DFT results

Task: estimate the B2GP-PLYP-D3(BJ)//ωB97X-D3(BJ) result for the gas-phase dissociative electron attachment e⁻ + ZnEt(OtBu) → Zn(OtBu)⁻ + C2H5 (remark: not checked against measurements).
Answer: thermochemical onset at 0 K 1.27 eV

Q: What does LAK on r2SCAN geometries give for an O atom (bonded to 2 In, 1 Ga and 1 Zn; 3.94 Å from the defect) at an O vacancy (charge 0; the missing O was bonded to 1 In, 1 Ga and 2 Zn; nearest metals Zn at 1.6 Å, Zn at 1.7 Å, In at 2.1 Å, Ga at 2.9 Å and Ga at 3.7 Å) in a-InGaZnO (In:Ga:Zn = 1:1:2) (remark: such values missed their lab check; a learned potential made the glass; includes a lasting rearrangement of the glass)?
A: The C_Q(¹⁷O) is 2.01 MHz.

Q: What does r²SCAN give for bulk diffusion of Al in fcc Cu (remark: this method missed its lab check)?
A: The diffusion barrier of the Al_CuV_Cu pair is 0.76 eV.

Q: What does PBEsol ΔSCF on r2SCAN geometries give for the Al–F complex (Al_Hf–F_i) in monoclinic hafnium dioxide (charge -2, on the O site with 3 Hf at 2.04 to 2.14 Å, atom: F with 3 Hf at 2.14 to 2.49 Å, 7 O at 2.37 to 2.75 Å and 1 Al at 2.68 Å, part of the defect) (remark: such values missed their lab check, which had only other elements)?
A: The F 1s BE shift referenced to the fluorine-on-oxygen defect with charge +1 is -1.92 eV.

Q: What does DD-r2SCAN give for the F–H complex (F_i–H_i) in bixbyite indium sesquioxide in Ia-3 (most favourable atomic arrangement for each defect charge) (remark: not checked against measurements)?
A: The lowest eigenvalue of the elastic dipole tensor in charge state 0 (positive for lattice expansion) is 6.1 eV, the middle principal value of the elastic dipole tensor P_ij at q = 0 (positive = expands the crystal) is 11.9 eV and the largest principal value of the elastic dipole tensor in charge state 0 (positive for lattice expansion) is 15.1 eV.

Q: What does RPBE on rescaled PBEsol geometries give for a (335)-oriented cobalt disilicide surface (fluorite structure, unreconstructed, vicinal to (111), terraces terminated by a complete Si-Co-Si trilayer, third most stable edge termination in PBEsol at mid-range chemical potentials, lowest-coordinated atom 4-fold Co, Si deficit of 1 per period relative to bulk plus terraces) (remark: not checked against measurements)?
A: The electron work function is 4.49 eV.

Q: What does r²SCAN give for Pt on Si's site in diamond cubic Si in Fd-3m (charge +1, 1 unpaired electron) (remark: rough, as its electronic state depends on the k-points)?
A: The distance between Pt and its 4 nearest Si neighbours is 2.36 Å and the Pt–Si bond-stretching stiffness for each of the 4 Si atoms closest to Pt is 7.8 eV/Å².

Q: What does r²SCAN give for Ga migration by the vacancy mechanism in wurtzite AlN in P63mc (path: the lowest for long-range travel within one plane, on Al's site, paired with a vacancy of Al, charge -3) (remark: a rival form or path lies close; not checked against measurements)?
A: The activation energy for migration under hydrostatic strain, volume change -1.5% is 2.157 eV, the activation energy for migration under hydrostatic strain, volume change +1.5% is 2.261 eV, the hopping barrier for (001) biaxial strain of -2% is 1.993 eV, the hopping barrier for (001) biaxial strain of +2% is 2.437 eV, the E_m under [100] uniaxial stress at -1% strain (most favourable orientation) is 2.063 eV and the E_m under [100] uniaxial stress at +1% strain (most favourable orientation) is 2.195 eV.

Task: estimate the transition-state theory on r2SCAN+rVV10 result for the reaction P (adatom) + Ge (top layer) → P (top layer) + Ge (adatom) (an adatom's exchange into the top layer) on clean Ge(001)-(2×1) (surface supercell of 2.56 nm²) (remark: not checked against measurements).
Answer: log10[k(300 °C)/s⁻¹] 7.0, log10[k(400 °C)/s⁻¹] 7.9 and log10[k(500 °C)/s⁻¹] 8.5

Q: What does r²SCAN give for about 15 Å of melt-quenched TaN sandwiched between fcc Cu(111) contacts (mean of 3 small samples, listed from the bottom up, close-packed rows parallel, the two leads aligned) (remark: this method missed its lab check; a learned potential made the glass)?
A: The rigid-separation work at the weakest cleavage plane is 2.66 J/m² and the W_sep (relaxed) at the weakest rigid cut is 2.26 J/m².

Q: What does ωB97M-V without VV10//ωB97X-D3(BJ) give for gaseous Sn(SiH3)4 (name: tetrakis(silyl)tin)?
A: The μ is 0.00 D.

Task: estimate the HSE06 result for interstitial Zn in InGaZnO4 in P2/m (with its cations ordered, in its lowest form at each charge) (remark: the same atoms are lower as another defect; not checked against measurements).
Answer: min eig(P_ij), elastic dipole tensor, q = +2, E_F − E_VBM = 0 (positive for expansion) 7.8 eV, intermediate principal value of the force dipole tensor (elastic dipole, positive for dilation of the crystal) in the +2 charge state, E_F at the valence band top 14.8 eV and largest principal elastic dipole component, q = +2, Fermi level referenced to and set at the VBM (positive sign for lattice dilation) 32.6 eV

Task: estimate the transition-state theory on HSE06-D3(BJ)//r2SCAN+rVV10 result for the etch step (*O)3SiF + HF(g) → (*O)2SiF2 + *OH (HF breaking the Si-O back bond) on OH-covered amorphous SiO2 (4.1 nm⁻²) (bonded neighbors of one Si in the initial state: F (1.58 Å), O (1.60 Å), O (1.61 Å), O (1.63 Å), lateral cell area 1.45 nm²) (remark: r2SCAN+rVV10 missed its lab check on barriers; one patch of a glass that a learned potential made; one site of one small amorphous model; the reference surface relaxed to a lower form; the surface is metastable, as it has a lower form).
Answer: common logarithm of the reaction frequency per free site in s⁻¹ at 25 °C, gas supplied at 1 Torr -12.4, common logarithm of the reaction frequency per free site in s⁻¹ at 250 °C, gas supplied at 1 Torr -6.1, common logarithm of the reaction frequency per free site in s⁻¹ at 600 °C, gas supplied at 1 Torr -2.6, log10(k/s⁻¹) from the adsorbed state at 25 °C -8.4, log10(k/s⁻¹) from the adsorbed state at 250 °C 0.5 and log10(k/s⁻¹) from the adsorbed state at 600 °C 5.2

Q: What does ωB97M-V//ωB97X-D3(BJ) give for gaseous Mo(iPrCp)H⁺ (quartet, cation of: hydrido(isopropylcyclopentadienyl)molybdenum) (remark: a ground state's spin is unsure)?
A: The electronic energy of the S = 1/2 state relative to the S = 3/2 state is 0.13 eV.

Task: estimate the detailed balance with unit sticking on r2SCAN+rVV10//rev-vdW-DF2 result for CF3CHO adsorbed on the Ru(0001) surface (remark: the same calculation in rev-vdW-DF2 missed its lab check on binding energies).
Answer: log10(k_d/s⁻¹) for desorption at 200 °C -1.8, log10(k_d/s⁻¹) for desorption at 300 °C 1.7 and log10(k_d/s⁻¹) for desorption at 400 °C 4.1

Q: What does harmonic transition-state theory on r2SCAN+rVV10//rev-vdW-DF2 give for the reaction SiH3N(CH3)2* → SiH2N(CH3)2* + H* on Si/Ti-terminated C54-TiSi2(131) (axes a < b < c) (remark: the same calculation in rev-vdW-DF2 missed its lab check on barriers)?
A: The log₁₀ of the forward rate constant k_f (s⁻¹) at 200 °C is 13.0, the log₁₀ of the forward rate constant k_f (s⁻¹) at 300 °C is 13.1, the log₁₀ of the forward rate constant k_f (s⁻¹) at 400 °C is 13.1, the log10 of the backward rate constant in site⁻¹ s⁻¹ at 300 °C and unit coverages is 6.7 and the log10 γ at 300 °C, γ = reaction probability per gas-surface collision is 0.0.